First-principles data

[HSE06+D3] Sn2SSe3 (P-1, no. 2): calculated minimum vertical band gap = 1.371 eV
[r²SCAN] TiPd8 (I4/mmm), neutral Pd vacancy (next to 10 Pd and 2 Ti), 27-atom cell, Pd-rich: E_f = 1.44 eV